DFT results

Q: What does r2SCAN+U, with HSE06's ε∞ give for mcbirneyite (copper(II) orthovanadate)?
A: The static k value is 9.8.

Q: What does r2SCAN, with HSE06's ε∞ give for Sc₂V₃O₈ in C2/m?
A: The static k value is 17.5.

Task: estimate the HSE06 hybrid DFT result for Mo₃Sb₂O₁₂ in P2₁/c.
Answer: static k value 15.6

Q: What does r2SCAN meta-GGA give for ordered Ga₁.₅Al₀.₅O₃ in R3̄?
A: The static k value is 13.1.

Q: What does r2SCAN+rVV10, with HSE06's ε∞ give for Ra₂CoO₃ in Immm?
A: The static k value is 45.1.

Q: What does r2SCAN meta-GGA give for PtGeS in Pca2₁?
A: The static k value is 20.7.

Task: estimate the r2SCAN meta-GGA result for Ba₃La₄O₉ in R3.
Answer: static k value 29.1

Task: estimate the r2SCAN+U, with HSE06's ε∞ result for Mg₅VO₆ in C2/m.
Answer: static k value 9.5

Task: estimate the r2SCANh result for Ba₂LuBiO₆ in R3̄.
Answer: static k value 22.7

Task: estimate the r2SCANh result for Sn₃GeO₅ in P2₁.
Answer: static k value 31.2

Task: estimate the r2SCAN+U, with HSE06's ε∞ result for GaMoO₄ in I4₁md.
Answer: static k value 27.0

Q: What does r2SCANh give for Ca₂YNbO₆ in P2₁/c?
A: The static k value is 37.6.
When Ca(Y0.5Nb0.5)O3 (alloy, orthorhombic Pbnm, Pnma) is measured, the static permittivity is 31 (ceramic, at microwave frequencies).

Task: estimate the r2SCAN+U, with HSE06's ε∞ result for Gd₂MoO₆ in I4₁/acd.
Answer: static k value 15.6

Task: estimate the r2SCANh result for hexagonal YGaO3 in P63cm.
Answer: static k value 12.0

Task: estimate the r2SCAN0 result for Sr₂Ge₃O₈ in P2₁/c.
Answer: static k value 8.6

Task: estimate the HSE06 hybrid DFT result for ThTa₂O₇ in C2/m.
Answer: static k value 28.4

Q: What does r2SCAN meta-GGA give for Ca₂Ga₂O₅ in Ima2?
A: The static k value is 13.5.

Q: What does r2SCAN+rVV10 give for SrCa3Mg4Si8O24 in P2?
A: The static k value is 8.2.

Task: estimate the B3LYP result for chalcopyrite copper aluminum telluride.
Answer: static k value 9.6

Task: estimate the r2SCAN+rVV10 result for BaZnO2 in P3121.
Answer: static k value 13.1

Task: estimate the HSEsol result for sulvanite-type copper tantalum telluride.
Answer: static k value 8.1

Q: What does r2SCAN+U give for CaCrO4 in I41/amd?
A: The static k value is 8.0.

Q: What does HSE06 hybrid DFT give for SrGaAsO in P6₃mc?
A: The static k value is 12.3.

Task: estimate the r2SCAN+rVV10, with PBEsol+U's ε∞ result for Tl2MnSnSe4 in I-42m.
Answer: static k value 26.6